We ran r2SCAN meta-GGA on Pb5ZnSe6 [C2/m, #12] (under uniaxial strain of +2% in the [001] direction) and found that its energy difference ΔE with respect to the unstrained lattice is 1.646 meV atom⁻¹ and its uniaxial stress σ (positive in tension) is 0.968 GPa.

When Ca3SiO [Imma, #74] (under uniaxial strain of -1% in the [010] direction) is calculated with SOGGA, the energy difference ΔE with respect to the unstrained lattice is 0.874 meV atom⁻¹ and the uniaxial stress σ (positive in tension) is -1.288 GPa.

When Ba6Se4S [C2/m] (+1% biaxial strain in the (100) plane) is calculated with PET-OMat-S (machine-learned potential), the energy difference ΔE with respect to the unstrained lattice is 1.268 meV atom⁻¹ and the average in-plane stress (tensile positive) is 0.506 GPa.

We ran CHGNet 0.3.0 (machine-learned potential) on Cs4CrGeBr12 [R-3m, #166] (uniaxial [0001] strain of +3%, laterally clamped) and found that its energy difference ΔE with respect to the unstrained lattice is 1.252 meV atom⁻¹ and its uniaxial stress σ (positive in tension) is 0.337 GPa.

When Pb5CdSeTe5 [P3m1, #156] (-1.6% equibiaxial strain in (0001)) is calculated with GFN1-xTB (tight binding), the energy difference ΔE with respect to the unstrained lattice is 2.883 meV atom⁻¹ and the average in-plane stress (tensile positive) is -1.010 GPa.

When Sc5Rh4Cu [P4/mmm, #123] (under +1.5% shear between [100] and [001]) is calculated with MACE-MPA-0 (machine-learned potential), the energy difference ΔE with respect to the unstrained lattice is 0.590 meV atom⁻¹ and the shear stress is 0.746 GPa.

We ran SevenNet-l3i5 (machine-learned potential) on ordered Hg0.8Zn0.2Se0.8Te0.2 [Imm2, #44] (-1% equibiaxial strain in (001)) and found that its energy difference ΔE with respect to the unstrained lattice is 0.727 meV atom⁻¹ and its average in-plane stress (tensile positive) is -0.382 GPa.

When scheelite LuVO4 (ε_biax = -3.6% in the (110) plane, all other strains zero) is calculated with MACE-MPA-0 (machine-learned potential), the energy difference ΔE with respect to the unstrained lattice is 31.29 meV atom⁻¹ and the average in-plane stress (tensile positive) is -12.56 GPa.

When ordered Ba1.5Sr0.5MgSi2O7 [Cm, #8] (under uniaxial strain of +2% in the [010] direction) is calculated with DFT (PBEsol), the energy difference ΔE with respect to the unstrained lattice is 2.159 meV atom⁻¹ and the uniaxial stress σ (positive in tension) is 2.459 GPa.

When Ba3Sc2Bi4 [C2/m] (-0.75% biaxial strain in the (100) plane) is calculated with DFT (PBEsol), the energy difference ΔE with respect to the unstrained lattice is 0.857 meV atom⁻¹ and the average in-plane stress (tensile positive) is -0.428 GPa.

When RhPt2AlGa [Cmmm, #65] (+2.4% equibiaxial strain in (100)) is calculated with r2SCAN meta-GGA (remark: doubtful), the energy difference ΔE with respect to the unstrained lattice is 15.16 meV atom⁻¹.

When Ta8Co [I4/mmm, #139] (-2% equibiaxial strain in (001)) is calculated with EAM (force field), the energy difference ΔE with respect to the unstrained lattice is 7.138 meV atom⁻¹ and the average in-plane stress (tensile positive) is -3.277 GPa.